Computed values

When hexagonal B₂Ir₃Sc in P6/mmm is calculated with DFT-r2SCAN (remark: doubtful: the cell's symmetry or starting geometry may have kept it from a lower structure), the a-axis length is 5.420 Å and the lattice parameter c is 3.036 Å.